LC-ωPBE-D3(BJ)/SMD//B3LYP-D4 gives the aqueous cleavage of the Sn-O bond of Sn(OH)3-OSn(OH)3 (a cluster model of SnO2) by OH⁻ (4 further explicit waters, etchant at 1 mol/L, hydrolysis) (remark: this method missed its lab check; the metal has fewer neighbors than in many solids, so may react far more easily than its film; the metal may hold too few waters; ωB97M-V's barriers on metals are below measured ones; forms with a further bridge, which can be much lower, were left out) an overall free-energy barrier ΔG‡ (25 °C, largest climb from the reactants or any earlier minimum) of 43.8 kJ mol⁻¹ and a per-bond log10 TST rate (rate in s⁻¹) for 1 M etchant at T = 25 °C of 5.1.

r²SCAN+rVV10 predicts that ZnEt2 adsorbed on bare Mo(110) (coverage 0.89 per nm², intact) (remark: at best metastable, as a reacted form is lower in r2SCAN+rVV10) has a deformation energy of the surface of 0.17 eV, a distortion energy of the adsorbate, E$_{dist}$,ads of 1.54 eV, a ΔE$_{int}$ of the deformed adsorbate and slab of -3.75 eV and a nonlocal vdW term of the adsorption energy of -0.59 eV.

r2SCAN predicts that an O atom (bonded to 1 In, 1 Ga and 1 Zn; 3.44 Å from the defect) at interstitial H (charge -1; as H on metal; nearest metals In at 1.8 Å, Ga at 3.0 Å, Ga at 3.0 Å, In at 3.0 Å and Zn at 3.1 Å) in underdense amorphous InGaZnO$_{4}$ of density 4.75 g/cm³ (remark: such values missed their lab check; a learned potential made the glass; usually not the lowest form at this charge) has a ¹⁷O C_Q of 5.35 MHz and a quadrupole asymmetry parameter η of 0.55.

CCSD(T)//ωB97X-D3(BJ) gives the gas-phase ion-pair formation e⁻ + AlH2I → AlH2⁺ + I⁻ + e⁻ (remark: not checked against measurements) a thermodynamic threshold (T = 0 K) of 7.74 eV.

r2SCAN gives LaNi (Cmcm) (r2SCAN structure, axes a < c < b) a G/A (ballistic) across (001) of 0.763 ×10¹⁵ S/m², a G/A (ballistic) across (100) of 0.625 ×10¹⁵ S/m², a G/A (ballistic) across (010) of 0.452 ×10¹⁵ S/m², a G/A (ballistic) across (110) of 0.614 ×10¹⁵ S/m², a G/A (ballistic) across (101) of 0.722 ×10¹⁵ S/m² and a G/A (ballistic) across (011) of 0.726 ×10¹⁵ S/m².

r²SCAN-D4//ωB97X-D3(BJ) gives the gas-phase dissociative electron attachment e⁻ + RuH2F2 → RuH2F + F⁻ (remark: not checked against measurements; a species has a lower, rearranged form) a thermodynamic threshold (T = 0 K) of 1.82 eV.

transition-state theory on optB88-vdW//r²SCAN+rVV10 gives the reaction [C2H3O2]* + Mo(PhEt)2 → [C2H3O2]Mo(PhEt)* + PhEt (Mo(PhEt)2 = bis(ethylbenzene)molybdenum) at a full inhibitor layer of acetic acid (bound by AcOH → C2H3O2* + ½ H2; 7.4 per nm²) on bare W(110) (1.48 nm² cell, gas at 10 Pa) (remark: not checked against measurements; from a constrained structure, not a true saddle; with estimated vibrations) a log10 of the net turnover frequency in s⁻¹ at 150 °C, neglecting competing reactions of -13.7, a log10 of the net turnover frequency in s⁻¹ at 250 °C, neglecting competing reactions of -11.6 and a log10 of the net turnover frequency in s⁻¹ at 350 °C, neglecting competing reactions of -10.2.

r2SCAN gives a neutral Al vacancy in PtAl2 (Fm-3m) (removed Al referred to the pure element) (remark: not checked against measurements) an E$_{form}$ of 2.42 eV.

DD-PBE0 predicts that the N_O defect in a-In-Ga-O (In/Ga = 3/1) (O site with bonds to Ga (1.81, 1.99 Å) and In (2.10 Å) before defect formation, ε$_{F}$ at the CBM, μ = ½E(N$_{2}$) and ½E(O$_{2}$)) (remark: a learned potential made the glass; not checked against measurements, and a related check on crystals missed; a single hole may be bound too weakly; one site in one model) has a charged-state formation energy (q = 0) of 4.71 eV.

PBE0-D3(BJ) gives the gas-phase reaction CH2F2 → CH2F + F (remark: not checked against measurements) a ΔH_298K of reaction of 485.0 kJ mol⁻¹ and an entropy of reaction at 298 K and 1 bar of 143 J/(mol K).

r²SCAN on HSE06 geometries predicts that a vacancy of B in BN (F-43m) (charge 0, spin 3/2, about Td symmetry, nucleus: B with 4 N at 1.56 Å, 3.85 Å from the atom with the most spin, mean of 12 alike) has a boron-11 quadrupole coupling constant (QCC) of -0.04 MHz and a N↑ − N↓ in the atom's Voronoi cell of 0.004 electrons.

LAK on r²SCAN geometries gives a Zn atom (neighbours O at 1.83, 1.84 and 2.00 Å; nearest metal Zn at 2.94 Å; 2.37 Å from the defect) at an O vacancy (charge +2; the missing O was bonded to 4 Zn; nearest metals Zn at 2.4 Å, Zn at 2.5 Å, Zn at 2.6 Å, Zn at 2.6 Å and Zn at 3.3 Å) in a-InZnO (In:Zn = 1:3) (remark: such values missed their lab check; a learned potential made the glass; includes a lasting rearrangement of the glass) a ⁶⁷Zn C_Q of 53.3 MHz and a quadrupole asymmetry parameter η of 0.65.

LAK on r²SCAN geometries gives a Zn atom (bonded to 4 O; 2.71 Å from the defect) at an O vacancy holding one H (charge +1; as H on metal; the missing O was bonded to 1 In and 3 Zn; nearest metals Zn at 1.9 Å, Zn at 2.0 Å, Zn at 2.1 Å, Zn at 2.7 Å and In at 3.0 Å) in amorphous In-Zn oxide (In:Zn = 1:1) (remark: such values missed their lab check; a learned potential made the glass; includes a lasting rearrangement of the glass; the sign means little, as η is near 1) a ⁶⁷Zn C_Q of -19.8 MHz.

PBE0-D3(BJ)//ωB97X-D3(BJ) gives the gas-phase dissociation Mo(NtBu)(NH2)2 → Mo(NH2)2 + NtBu (remark: not checked against measurements; a ground state's spin is unsure) a bond dissociation energy at 0 K of 4.20 eV.

B2GP-PLYP-D3(BJ)//ωB97X-D3(BJ) predicts that the gas-phase electron-impact dissociative ionization e + MoHF → MoF⁺ + H + 2e (remark: not checked against measurements) has a thermodynamic threshold (T = 0 K) of 10.43 eV.

r²SCAN+rVV10 gives Fe(acac)3 adsorbed on bare Cu(111) (coverage 0.67 per nm², intact) (remark: this method missed its lab check; partly dissociated, with a bond stretched by over 18%) an adsorbate binding energy E$_{b}$ (more negative = stronger binding) of -2.06 eV.